Calculated properties

Q: What does HSE06 ΔSCF on r2SCAN+rVV10 geometries give for a surface Zr atom (bonded to 6 O, and to N of the adsorbate; 1.3 Å below the adsorbate-free surface's top heavy atom; one of 2 alike) beside reacted SiMe3(NHSiMe3) (split into C3H9Si (on O) and C3H10NSi (on Zr)) on bare, unpassivated (1̄11) surface of the monoclinic polymorph of ZrO₂ (coverage 0.75 per nm²) (remark: its lab check passed, but had no case like this; its calibration, in a metal, may not carry over; other products may be lower; less sure for a transition metal in a compound)?
A: The Zr 3d5/2 core-level binding energy (CLBE, from the surface's pre-adsorption vacuum level, aligned to one measured peak) is 186.71 eV.

Q: What does r2SCAN ΔSCF on r2SCAN+rVV10 geometries give for a Zr atom (in C7H12NOZr; bonded to O, N and 5 C, and to O of the surface) of the adsorbed product of the step O-Zr(C5H5)(NMe2)2* + H2O → O-Zr(C5H5)(NMe2)(OH)* + HNMe2 (earlier: ZrCp(NMe2)3 binds at O-H and loses NMe2 as HNMe2) on α-cristobalite SiO₂(101) surface with 4.9 single silanol groups per nm² (coverage 0.61 per nm²) (remark: its lab check passed, but had no case like this; its calibration, in a metal, may not carry over; the product may have lower forms; less sure for a transition metal in a compound)?
A: The Zr 3d5/2 core-level binding energy (CLBE, from the surface's pre-adsorption vacuum level, aligned to one measured peak) is 186.86 eV.